Formula; Space group; Case; Functional; Remark; Result
La2Pd2PAsO2; P4mm; -; r2SCAN meta-GGA; -; K0 94 GPa
RbScPH; P6_3mc; -; GGA-PBEsol; -; formation energy -0.62 eV atom⁻¹
SrAg5; F-43m; at 1 GPa; HSE06 hybrid DFT; -; lowest zone-centre optic mode frequency (negative when imaginary) 51.67 cm⁻¹
Ti2GaP; R-3m; -; DFT-LDA; doubtful: it includes the strain energy of another functional's geometry; formation energy -0.80 eV atom⁻¹
AuS2I; C222_1; -; r2SCAN+D4; doubtful; ε(0) 10.8
HfZr3Pd2; P4mm; at 8 GPa; r2SCAN meta-GGA; -; lowest zone-centre optic mode frequency (negative when imaginary) 75.39 cm⁻¹
ordered Sr2AsCl0.5Br0.5; P2/m; +1% biaxial strain in the (100) plane; GGA-PBEsol; doubtful; "orientationally averaged electronic relative permittivity εr,∞ 5.983; isotropically averaged refractive index n(λ → ∞) 2.446"
NaSnH; P2_1/m; -; HSE06 hybrid DFT; -; calculated smallest direct gap 0.287 eV
ScHf2N3; P-3m1; -; GGA-PBEsol; -; "bulk resistivity × MFP, basal plane 8.486 10⁻¹⁶ Ω m²; ρ × λ parallel to the c axis 11.29 10⁻¹⁶ Ω m²; Voigt-Reuss-Hill Poisson ratio ν_VRH 0.218; speed of sound (longitudinal, polycrystalline) 6.753 km/s; aggregate shear-wave velocity VS 4.056 km/s; θD from elastic constants 595.2 K"
Pd7Sb; Fm-3m; -; GGA-PBEsol; -; formation energy -0.24 eV atom⁻¹
Ni2AuAg; Fm-3m; -; GAM; -; net magnetic moment μ 0.15 μB/atom
SnPb2O6; C2/m; -; DFT-LDA; doubtful: it includes the strain energy of another functional's geometry; PbO2–SnO2 mixing energy (C2/m endmembers as reference) 2.993 meV atom⁻¹